Simulation summary

Formula; Space group; System; Theory; Result
NiRhW2; Pmm2, orthorhombic; -; r2SCAN meta-GGA; density of states at the Fermi energy 0.64 per eV per atom
Ni2Rh3Y; P6/mmm, hexagonal; -; r2SCAN meta-GGA; "real permittivity ε′ at 633 nm -13; dielectric loss factor ε″ at 633 nm wavelength 26"
CrN6Na3Np2; C2/m, monoclinic; -; r2SCAN meta-GGA; volume 13.1 Å3/atom
In15Mg4Sn; P4/mmm, tetragonal; 119Sn Mössbauer effect; r2SCAN meta-GGA; "isomer shift (IS) at the Sn site relative to CaSnO3 or SnO2 2.92 mm/s; tin quadrupole splitting Δ -0.34 mm/s; Sn-site Vzz 4.11 ×10²¹ V/m²; Sn quadrupolar asymmetry parameter ηQ 0.00"
BaRu2Xe5F22; Fmmm; -; r2SCAN meta-GGA; "Ba-site Vzz 4.20 ×10²¹ V/m²; Ba quadrupolar asymmetry parameter ηQ 0.79; Ba quadrupolar coupling constant CQ (absolute value) 24.0 MHz; max. NQR freq. (Ba) 13.2 MHz; Ru-site Vzz 2.92 ×10²¹ V/m²; Ru quadrupolar asymmetry parameter ηQ 0.02"
CaGa3Ni; I4mm, tetragonal; -; r2SCAN meta-GGA; "3d-projected electron count per Ni site in the occupied bands 8.9; occupied Ni 3d band centre relative to EF -1.86 eV; 4s-projected electron count per Ga site in the occupied bands 1.2; occupied Ga 4s band centre relative to EF -6.28 eV; 4p-projected electron count per Ga site in the occupied bands 2.4; occupied Ga 4p band centre relative to EF -3.11 eV"
Ce2K2MnSe6; C2/m, monoclinic; -; HSE06 hybrid DFT; theoretical band gap 1.41 eV
Ca3Ga3NiSi2; P-62m, hexagonal; -; r2SCAN meta-GGA; "3p-projected electron count per Si site in the occupied bands 3.5; occupied Si 3p band centre relative to EF -2.03 eV"
Rb3NpGe2O8; C2/m; -; r2SCAN meta-GGA; "electron effective mass along the b axis 8.6 m_e; effective electron mass at 3° to the a* axis 26 m_e"
InSc2Zn; P4/mmm, tetragonal; -; r2SCAN meta-GGA; "plasma frequency ωp 3.32 eV; r.m.s. Fermi speed 3.32 ×10⁵ m/s; λ × ρ0 17.7 ×10⁻¹⁶ Ω m²; min. plasma freq. 2.99 eV; ħω_p (max) 3.47 eV; resistivity–mean free path product along the best axis 16.9 ×10⁻¹⁶ Ω m²"
C17H12N2O4; P-1, triclinic; -; r2SCAN+rVV10; "first-neighbor distance r(C–H) 1.08 Å; first-neighbor distance r(C–O) 1.21 Å; first-neighbor distance r(O–N) 1.22 Å; first-neighbor distance r(C–N) 1.32 Å; shortest C–C distance 1.36 Å"
SrCaCuSi3; Fmmm; -; r2SCAN meta-GGA; "interband imaginary permittivity ε″ at 0.5 eV 12; interband imaginary permittivity ε″ at 0.75 eV 16; interband imaginary permittivity ε″ at 1 eV 19; interband imaginary permittivity ε″ at 1.25 eV 8.5; interband imaginary permittivity ε″ at 1.5 eV 8.9; interband imaginary permittivity ε″ at 2 eV 14"
Mg2Ir3Si; R-3m; -; r2SCAN meta-GGA; "elastic stiffness C11 326 GPa; elastic stiffness C12 147 GPa; elastic stiffness C13 115 GPa; elastic stiffness C33 325 GPa; elastic stiffness C44 65.8 GPa; elastic stiffness C14 21.5 GPa"
CeCsNaO3; P21/m, monoclinic; -; r2SCAN with spin–orbit coupling; bandgap (r2SCAN, SOC included) 2.41 eV
As4MoTa4; I4/m, tetragonal; -; r2SCAN meta-GGA; Fermi-level density of states g(EF) in the presence of SOC 0.26 per eV per atom
Cl12Sc7; R3, rhombohedral; -; HSE06 hybrid DFT; theoretical direct gap Eg^dir 1.39 eV
C20H16CoN6O10; P-1; -; r2SCAN+rVV10; electron effective mass me* at 12° to [1−10] 18 m_e
In2Mg6Pt; P-62m, hexagonal; -; r2SCAN meta-GGA; "elastic stiffness C11 98.6 GPa; elastic stiffness C12 32.4 GPa; elastic stiffness C13 37.3 GPa; elastic stiffness C33 53.9 GPa; elastic stiffness C44 23.3 GPa"
Nb2ORb4S10; Pca21, orthorhombic; -; r2SCAN+rVV10; "Pugh's ductility index (B/G) 2.18; speed of sound (longitudinal) 3.22 km s⁻¹; transverse wave speed cT 1.72 km s⁻¹; average sound velocity 1.92 km s⁻¹; ΘD 192 K; minimal lattice thermal conductivity (k_min) 0.42 W m-1 K-1"
BaCoCuLaO5; P4mm, tetragonal; -; r2SCAN+U; effective mass of holes in the a–b plane 0.40 m_e
Zr3NiN; Cmcm; -; r2SCAN meta-GGA; "Ni-site Vzz -4.26 ×10²¹ V/m²; Ni quadrupolar asymmetry parameter ηQ 0.85; Ni quadrupolar coupling constant CQ (absolute value) 16.7 MHz; max. NQR freq. (Ni) 9.29 MHz; N-site Vzz -0.43 ×10²¹ V/m²; N quadrupolar asymmetry parameter ηQ 0.77"
BaMg3; Fm-3m, cubic; -; r2SCAN meta-GGA; "real permittivity ε′ at 633 nm -4.6; dielectric loss factor ε″ at 633 nm wavelength 23"
Cu2GaY3; P4/mmm, tetragonal; -; r2SCAN meta-GGA; "Ga quadrupolar coupling constant CQ (absolute value) 15.6 MHz; max. NQR freq. (Ga) 7.82 MHz"
N3NpRa2; Cmme, orthorhombic; -; r2SCAN meta-GGA; maximum spin moment within an atomic sphere 1.33 μ_B
Ta2Ru5Rh; Pbam; -; r2SCAN meta-GGA; "interband imaginary permittivity ε″ at 3 eV 32; interband imaginary permittivity ε″ at 5 eV 14"
As3Ge; R-3m, rhombohedral; -; r2SCAN+rVV10; "L* 74; CIELAB a* -2; colour coordinate b* -4; chroma (C*ab) 4"
Ba5Ga4S7Te4; Imm2, orthorhombic; -; r2SCAN+rVV10; "c-axis hole effective mass 0.51 m_e; m*h,a 1.8 m_e; hole effective mass along the b axis 30 m_e"
MnRhZn6; P-6m2, hexagonal; -; r2SCAN meta-GGA; "L* 75; CIELAB a* 6; colour coordinate b* -1; chroma (C*ab) 7"
Ti2V3Cr; R-3m; -; r2SCAN meta-GGA; "plasma frequency ωp 3.24 eV; r.m.s. Fermi speed 1.95 ×10⁵ m/s; λ × ρ0 11.4 ×10⁻¹⁶ Ω m²; min. plasma freq. 3.14 eV; ħω_p (max) 3.29 eV; resistivity–mean free path product along the best axis 10.8 ×10⁻¹⁶ Ω m²"
Al2Mn2V3; R-3m, rhombohedral; -; r2SCAN meta-GGA; incompressibility 115 GPa
MgCl2·H2O; Pnma, orthorhombic; -; r2SCAN+rVV10; incompressibility 28 GPa
Cu2O9Ra4Sc2; Fmmm, orthorhombic; -; r2SCAN+U; "average net Bader charge per Ra atom 1.57 e; average net Bader charge per Cu atom 0.87 e; average net Bader charge per Sc atom 2.07 e; average net Bader charge per O atom -1.35 e"